compound & system & method & remark & result \\
\hline
2×2 adatom structure of clean Ge(111) & reaction BCl3(g) → BCl2* + Cl* (dissociative adsorption; BCl2 goes to the Ge rest atom and Cl to the Ge adatom) at an adatom and the nearest rest atom (bare Ge and bare Ge), 1.66 nm² slab cell & HSE06-D3(BJ)//r2SCAN+rVV10 & r2SCAN+rVV10 missed its lab check on barriers & activation energy with respect to the adsorbed reactant 0.44 eV; E$_{TS}$ relative to separated reactants -0.74 eV; reverse barrier 0.42 eV \\
amorphous SiO2 with 4.1 F per nm² & ligand transfer F* + CCl4 → Cl* + CFCl3, which hands Cl to a top Si atom (originally bonded to 3 O and 1 F), 1.45 nm² cell & HSE06-D3(BJ)//r2SCAN+rVV10 with a CCSD(T) cluster correction & r2SCAN+rVV10 missed its lab check on barriers; a higher saddle may lie on the way; one patch of a glass that a learned potential made; the saddle covers only part of the step; the saddle may be that of another motion; the surface is metastable, as it has a lower form & reaction barrier with respect to the adsorbed reactant 2.66 eV; transition state energy with respect to the separated reactants 2.12 eV; barrier for the reverse step, starting from the adsorbed products 1.84 eV; effective barrier including desorption, defined as the largest rise from any state to a later state 2.66 eV \\
otherwise hydrogen-terminated Ge(001) 2x1 surface & reaction SiHCl3(g) → SiCl3* + H* (dissociative adsorption; SiCl3 goes to the Sn atom and H to the Ge atom) at the two atoms of one dimer (bare Ge and bare Sn), 2.56 nm² slab cell & HSE06-D3(BJ)//r2SCAN+rVV10 & r2SCAN+rVV10 missed its lab check on barriers & activation energy with respect to the adsorbed reactant 0.89 eV; E$_{TS}$ relative to separated reactants 0.26 eV; reverse barrier 2.00 eV; E$_a$,overall (largest energy increase from any state to a later one) 0.89 eV \\
rutile TiO$_2$(110) after chlorination to a terminal Cl density of 2.6/nm² and a bridging Cl density of 2.6/nm² & etch step *TiCl2 + HF(g) → *TiCl2-F + H (on 1 O), where F is shared with Ti (HF splitting its H-F bond), site with one Ti initially coordinated to four O (1.83, 1.84, 1.96, 2.01 Å) and two Cl (2.47, 2.50 Å), 1.15 nm² surface cell & r2SCAN+rVV10 & not checked against measurements; a higher saddle may lie on the way; includes the strain of a crowded layer; sensitive to the slab's thickness; the saddle covers only a later part of the step & reaction barrier with respect to the adsorbed reactant 1.29 eV; transition state energy with respect to the separated reactants 0.30 eV \\
silicon (100) surface in the 2×1 reconstruction with one chlorine atom at each end of every dimer & etch step (*O)2(*SiCl)SiCl → the surface without it + SiCl2(g) (SiCl2 leaving, with its neighbour's Cl; O inserted in two of its back bonds), periodic slab with a lateral area of 1.18 nm² & RPBE//r2SCAN+rVV10 & r2SCAN+rVV10 missed its lab check on barriers; a spin crossing wasn't calculated; for the first to leave a perfect terrace; its electronic state is in doubt; other bonds change too; the saddle covers only part of the step & activation energy E$_a$ 2.79 eV \\
β-Si$_3$N$_4$(0001) functionalized with 6.0 NH$_2$ and 6.0 NH per square nanometer & reaction N-Al(NH2)(OiPr)* + NH3 → N-Al(NH2)2* + iPrOH (co-reactant's ligand exchange; following N-H* + AlMe2(OiPr) → N-AlMe(OiPr)* + CH4 and then N-AlMe(OiPr)* + NH3 → N-Al(NH2)(OiPr)* + CH4; the grafted Al is bonded to one N and two NH2 of the surface), periodic cell with a 1.50 nm² cross section & RPBE//r2SCAN+rVV10 & r2SCAN+rVV10 missed its lab check on barriers; other bonds change too & ΔE‡ relative to the adsorbed reactants 2.03 eV \\
otherwise unpassivated Si(001)-(2×1) with Ge in the topmost layer & reaction SiHCl2* → SiCl2* + H* (decomposition of an adsorbed fragment; the group's H moves to a surface Ge atom that is two bonds from its site) at the two atoms of one dimer (Ge-SiHCl2 and Ge-H), 2.36 nm² slab cell & rev-vdW-DF2//r2SCAN+rVV10 & r2SCAN+rVV10 missed its lab check on barriers; a bare dimer is flat rather than buckled in some state; a lower path may exist; a spin crossing wasn't calculated; its electronic state is in doubt; the reference surface relaxed to a lower form & energy barrier 1.36 eV; reverse barrier 0.42 eV \\
F-covered monoclinic HfO$_2$($\bar{1}$11), 18.3 F atoms/nm² & ligand transfer F* + PCl3 → Cl* + PFCl2, which hands Cl to a top Hf atom (originally bonded to 5 F and 3 O), lateral cell area of 1.31 nm² & RPBE//r2SCAN+rVV10 & r2SCAN+rVV10 missed its lab check on barriers; a lower path may exist; the starting site has a lower form; the surface is metastable, as it has a lower form & reaction barrier with respect to the adsorbed reactant 1.40 eV; transition state energy with respect to the separated reactants 2.01 eV; barrier for the reverse step, starting from the adsorbed products 0.49 eV \\